Calculated properties

## BaPdGa in P6₃/mmc, Sr atom occupying a Ba lattice site (Sr_{Ba}), 12.5% Sr
DFT (r2SCAN) results
density of states within about 0.4 eV of the Fermi energy: 0.759 states/eV per atom

## ordered ZnCl₁.₅Br₀.₅ in Pmm2, Sb atom occupying a Zn lattice site (Sb_{Zn}) (next to 2 Br and 2 Cl), 1 in 8
PET-OMat-S+D3(BJ) (machine-learned potential) results
substitution energy E_sub: 2.54 eV

## Sn₃Pb₃O₈ in Pm
mTASK results
average electron effective mass: 0.66 m_e

## WSi₂C₃, (010)-oriented film, about 14 Å thick (on the ordered crystal's own axes)
DFT (r2SCAN) results
WF: 5.31 eV

## Ti₂NbC, (100)-oriented film, about 10 Å thick (on the ordered crystal's own axes)
DFT (PBEsol) results
WF: 4.10 eV

## Cu₃In₂ (0001) in P-3m1, 16.1 Å film
DFT-LDA results
remark: doubtful: it includes the strain energy of another functional's geometry
E_surf: 1.19 J/m²

## SnGe₈C (11-20) in R3m, 7.9 Å film
PET-MAD-S 1.6 (machine-learned potential) results
E_surf: 0.82 J/m²

## La2Rh2Pd4B in P4/mmm, Pt substituting for Pd (13-fold site), 1 in 16
DFT (r2SCAN) results
substitution energy E_sub: -0.24 eV

## Ca₃Ir₂Ga in R-3c, neutral interstitial Ir (Irᵢ), 24-atom cell, from the pure elements
DFT-LDA results
remark: doubtful: it includes the strain energy of another functional's geometry
E_f: -0.25 eV

## ZnAs₂F₁₂ in P-1, nanosheet, 1 layer
HSE06+D3 results
theoretical band gap: 6.95 eV

## Sc₇As₂Te₂ in Imm2, neutral As vacancy (V_{As}), 33-atom cell
DFT (r2SCAN) results
mean outward displacement of first-shell atoms from the defect site: -0.083 Å
largest displacement of a host atom: 0.288 Å

## Rh3Co7 in Cm, Ru substituting for Rh (next to 10 Co and 2 Rh), 1 in 9
DFT (r2SCAN) results
density of states within about 0.4 eV of the Fermi energy: 0.861 states/eV per atom
spin polarization near EF: -52.88 %
total spin magnetic moment of the cell: 46.24 Bohr magnetons
maximum site-projected spin moment: 2.062 Bohr magnetons

## Ga2SeS in Pm, sheet, 1 layer
TASK results
remark: doubtful
harmonic average of the effective mass of holes over crystal directions: 3.524 m_e

## ZrTa₂Al₄ in I4/mmm
DFT-LDA results
remark: doubtful: it includes the strain energy of another functional's geometry
formation energy from the elements: -0.36 eV per atom

## Fe₅Co₃ in R-3m, Al atom occupying a Fe lattice site (Al_{Fe}) (next to 5 Co and 3 Fe), 1 in 20
PET-OMat-S (machine-learned potential) results
substitution energy E_sub: -0.98 eV

## MgHN in Ama2, C atom occupying a N lattice site (C_{N}), 1 in 16
GW (G0W0@r2SCAN) results
remark: doubtful
theoretical widest band gap in the vicinity of the Fermi level: 2.427 eV

## TaWS₂Se₂ in Pm, Br atom occupying a Se lattice site (Br_{Se}) (site 1 of 4), 1 in 8
MS1 results
density of states within about 0.4 eV of the Fermi energy: 0.338 states/eV per atom

## Co₂AlSi₂ in P-3m1
AM05 results
density of states within about 0.4 eV of the Fermi energy: 0.338 states/eV per atom

## CuGa₂AsTe₂, (100)-oriented film, about 10 Å thick (on the ordered crystal's own axes), with P for the outermost As
HISS results
IP: 4.62 eV

## Sn2Ge9Si in Cm, Sb substituting for Sn (next to 4 Ge), 1 in 4
DFT (r2SCAN) results
lattice constant a: 21.43 Å
b-axis length: 4.111 Å
cell length c: 7.160 Å
mean dopant–neighbour distance over the 4 closest atoms: 2.651 Å
per-atom volume change ΔV/V0: 0.871 %

## Rb2TeCl2Br4 in I4/m
DFT-LDA results
theoretical band gap: 1.96 eV

## tetragonal PbTiO₃ in P4mm, Ce atom occupying a Ti lattice site (Ce_{Ti}), 12.5% Ce
DFT (r2SCAN) results
theoretical widest band gap in the vicinity of the Fermi level: 1.553 eV
theoretical electronic gap between occupied and empty levels: 1.553 eV

## MoNiAs in P-62m
SG4 results
density of states within about 0.4 eV of the Fermi energy: 0.721 states/eV per atom

## Sr₂HgO₂Br₂ in C2/m, Zn atom occupying a Hg lattice site (Zn_{Hg}), 1 in 4
DFT-LDA results
remark: doubtful: it includes the strain energy of another functional's geometry
substitution energy E_sub: -1.22 eV

## Cr2TaNbC4 in R-3m, (11-20) surface, 4.6 Å film
r2SCAN+rVV10 results
total magnetic moment per atom: 0.40 μB/atom

## ZnGaNO in Pca21, Ti substituting for Ga, 1 in 8
r2SCAN+rVV10 results
remark: doubtful
substitution energy E_sub: -1.22 eV

## ordered Sb₂Se₁.₅Te₁.₅ (100) in Immm, 8.5 Å film
DFT-LDA results
remark: doubtful
WF: 4.83 eV

## NaO4I in C2/c, (001) surface, 8.8 Å film
hybrid DFT (HSE06) results
conduction band minimum below the vacuum level: 5.45 eV

## Sr₃PdSn₃Bi₂, (10-10)-oriented film, about 14 Å thick (on the ordered crystal's own axes), with Eu for the outermost Sr
DFT (PBEsol) results
nearest-neighbor distance averaged over all atoms: 3.003 Å
thickness between the outermost atoms: 12.10 Å
minimum distance d_min from a substitution site to any atom in the rest of the slab: 2.981 Å

## TaSn2S3Se3 in Cm
rev-vdW-DF2 results
remark: doubtful: the average over energy may be far from the value at the Fermi level itself, and can even change the other way
density of states within about 0.4 eV of the Fermi energy: 0.299 states/eV per atom

## Cd₄GeSe₆ in Cc, Ga atom occupying a Cd lattice site (Ga_{Cd}) (site 2 of 4), 1 in 16
hybrid DFT (HSE06) results
remark: doubtful: it includes the strain energy of another functional's geometry
substitution energy E_sub: 1.18 eV

## cubic NaO₃Cl (110), 9.3 Å film
r2SCAN+D3(BJ) results
IP: 6.79 eV